DFT results

Within optB88-vdW//rev-vdW-DF2, Mo(cyclo[C(CHCH3)CHCHCHCH])(ads) on molybdenum (110) (remark: the same calculation in rev-vdW-DF2 missed its lab check) is found to have a formation energy (against Mo(s), CH4(g) and H2(g)) of 5.86 eV.
adsorbed CH3CH(CH3)NCHCH on Ni/Si-terminated NiSi(111) was studied in optB88-vdW//rev-vdW-DF2 (remark: the same calculation in rev-vdW-DF2 missed its lab check), where its formation energy (against CH4(g), NH3(g) and H2(g)) equals 2.77 eV.
CHCC adsorbed on Co(0001) was studied in r2SCAN+rVV10//rev-vdW-DF2 (remark: the same calculation in rev-vdW-DF2 missed its lab check), where its formation energy (against CH4(g) and H2(g)) equals 4.90 eV.
SiHOC(CH3)(CHC(CH3)(O))/Ru(0001) was studied in optB88-vdW//rev-vdW-DF2 (remark: the same calculation in rev-vdW-DF2 missed its lab check), where its formation energy (against CH4(g), H2O(g), SiH4(g) and H2(g)) equals 1.99 eV.
SiH3SiH2SiH2 adsorbed on the Cl-precovered Si-terminated C54-TiSi2(111) surface (10.3 Cl/nm²) (1.36 nm² cell) was studied in r2SCAN+rVV10//rev-vdW-DF2 (remark: the same calculation in rev-vdW-DF2 missed its lab check on clean surfaces; the surface itself rearranges; the layer rearranges into a lower form than its reference; the layer has a lower arrangement that the search missed; may include a further rebuilding of the surface), where its formation energy (against SiH4(g) and H2(g)) equals 0.25 eV and its change in adsorption energy from the clean surface (positive if weaker) equals 1.05 eV.
CC(O)CHC(C)O adsorbed on Rh(211) was studied in RPBE//rev-vdW-DF2 (remark: the same calculation in rev-vdW-DF2 missed its lab check), where its formation energy (against CH4(g), H2O(g) and H2(g)) equals 8.20 eV.
Within optB88-vdW//rev-vdW-DF2, surface-bound PH2 on silicon-terminated NiSi2(111) (remark: the same calculation in rev-vdW-DF2 missed its lab check) is found to have a formation energy (against PH3(g) and H2(g)) of -0.79 eV.
self-trapped holes (a peroxide at charge +2) in amorphous In-Zn oxide (In:Zn = 1:5) (on atoms within a few Å of an O site at the top of the valence band, originally bonded to Zn at 1.94 Å, Zn at 1.99 Å, Zn at 2.03 Å, Zn at 2.06 Å, Fermi level at the conduction band minimum, against the perfect film) was studied in DFT-r2SCAN (remark: a learned potential made the glass; not checked against measurements, and a related check on crystals missed; one site in one model; includes a lasting rearrangement of the glass; the holes would rather be in the valence band), where its formation energy (charge +2) equals 2.86 eV.